DFT results

According to r2SCAN-D4//ωB97X-D3(BJ), the reaction (CF<sub>3</sub>)<sub>2</sub>C=CH<sub>2</sub>(g) → (CF<sub>3</sub>)<sub>2</sub>CCH(g) + H(g) (parent molecule: hexafluoroisobutene) (remark: not checked against measurements) has a BDE(0 K) of 4.63 eV.

At the ωB97X-D3(BJ) level, the gas-phase formation of WOClF<sub>3</sub> and HF from WOF<sub>4</sub> and HCl by protonolysis shows a molar activation entropy from infinitely separated reactants along the singlet reaction path at 1 bar and 298 K of -143.2 J/(mol K) and a ΔE<sub>ZPE</sub> (singlet TS minus separated reactants) of 3.6 kJ mol⁻¹.

At the r2SCAN+rVV10//rev-vdW-DF2 level, Ti(CH3CH(CH3)OH)(CH3CH(CH3)O)N adsorbed on N/Ti-terminated TiN(100) (remark: the same calculation in rev-vdW-DF2 missed its lab check) shows a formation energy referenced to solid Ti and gas-phase CH<sub>4</sub>, H<sub>2</sub>O, NH<sub>3</sub> and H<sub>2</sub> of 1.38 eV.

At the a collision-limit estimate on PBE0-D3(BJ) level, the gas-phase reaction Nb(NtBu)Me3 → Nb(NtBu)Me2 + Me (remark: not checked against measurements) shows a common logarithm of an upper bound on the high-pressure-limit rate constant in s⁻¹ at 200 °C of -14.4, a common logarithm of an upper bound on the high-pressure-limit rate constant in s⁻¹ at 300 °C of -8.6 and a common logarithm of an upper bound on the high-pressure-limit rate constant in s⁻¹ at 400 °C of -4.6.

According to harmonic transition-state theory on r2SCAN+rVV10//rev-vdW-DF2, the surface reaction (CH<sub>3</sub>)<sub>3</sub>CNH(ads) + O(ads) → (CH<sub>3</sub>)<sub>3</sub>CN(ads) + OH(ads) on Mo(110) (remark: the same calculation in rev-vdW-DF2 missed its lab check on barriers) has a base-10 logarithm of the per-site forward rate constant in s⁻¹ at 200 °C and unit coverages of 4.3, a base-10 logarithm of the per-site forward rate constant in s⁻¹ at 300 °C and unit coverages of 5.9, a base-10 logarithm of the per-site forward rate constant in s⁻¹ at 400 °C and unit coverages of 7.0 and a log10 of the reverse reaction rate per site in s⁻¹ at unit coverages and 300 °C of 4.9.

According to HSE06 (relaxed in HSE06), substitutional Cl on the O site in amorphous In-Zn-O (In:Zn = 5:1) (at an O site originally bonded to Zn at 1.90 Å, In at 2.09 Å, In at 2.22 Å, Fermi level at the conduction band minimum, against ½Cl2 and ½O2) (remark: a learned potential made the glass; not checked against measurements; one site in one model) has a defect formation energy, q = +1 of 0.73 eV.

According to r²SCAN, a (311)-oriented surface of cubic iridium (Ir) (space group Fm-3m, no. 225) (16.2 Å slab, relaxed in the 1×1 cell, cut between atomic planes 1.16 Å apart) has a work function φ of 5.32 eV. Experiment gives Ir (fcc, Fm-3m) a work function of 5.27 eV (298 K).

According to r²SCAN, an O atom (neighbours Ga at 1.98 Å (which has 5 O), Zn at 1.99 Å (4 O), Zn at 2.03 Å (5 O), Zn at 2.04 Å (5 O); 2.45 Å from the defect) at interstitial H (charge 0; as H on metal; nearest metals Zn at 1.7 Å, Zn at 1.8 Å, Zn at 3.0 Å, Zn at 3.1 Å and Zn at 3.3 Å) in a-GaZnO (Ga:Zn = 1:5) (remark: a learned potential made the glass; this form is never the stable one in HSE06) has a contact hyperfine parameter for O-17 of -25.9 MHz, a smallest-magnitude principal value of the ¹⁷O hyperfine tensor of -7.7 MHz, an intermediate-magnitude ¹⁷O A-tensor principal component of -7.7 MHz and a largest-magnitude principal value of the ¹⁷O hyperfine tensor of -62.2 MHz.

According to DD-PBE0, low-density amorphous InGaZnO<sub>4</sub> (5.24 g/cm³) containing one interstitial N<sub>2</sub> molecule (at a site beside a void where it rests at charge 0 as an N2 molecule, with N bonded to no metal, and N bonded to no metal, Fermi level at the conduction band minimum, against N2 gas) (remark: a learned potential made the glass; not checked against measurements; without dispersion; one site in one model) has a defect formation energy, q = 0 of 0.00 eV.

According to HSE06, O vacancy in the vicinity of the a-InGaZn<sub>4</sub>O<sub>7</sub>/a-Al<sub>2</sub>O<sub>3</sub> interface (6.7 Å into the amorphous InGaZn4O7 from interface 2, total charge 0, reaction: the O vacancy + H2 → 2 H on its cations) (remark: one path at one site in one model; the products have a lower arrangement; not checked against measurements) has an E<sub>TS</sub> − E<sub>FS</sub> of 0.97 eV and a ΔE<sub>rxn</sub> of -0.15 eV.

According to HSE06, an Au<sub>i</sub> center in diamond cubic silicon (charge 0, spin 1/2, about Td symmetry, nucleus: Si with 4 Si at 2.35 to 2.36 Å, 4.55 Å from the atom with the most spin, mean of 12 alike) (remark: this charge is never the stable one; probably depends on the cell's size; the isotropic part lacks core polarization) has an isotropic ²⁹Si hyperfine parameter A<sub>iso</sub> of -1.90 MHz and an anisotropic ²⁹Si hyperfine constant b (A∥ = a + 2b) of -0.87 MHz.

According to r²SCAN, a Ru<sub>i</sub> center in hexagonal hafnium (Hf) (space group P6<sub>3</sub>/mmc, no. 194) has a μ(Ru) of 0.0 Bohr magnetons, a relaxation volume of 19.8 Å^3 and a minimum Ru-Hf distance of 2.33 Å.